Formula; Space group; Functional; Computed smallest direct gap [eV]; observed
KCaF3; Pm-3m; r²SCAN; 7.249; KCaF3 (Pnma): band gap = 10.86 eV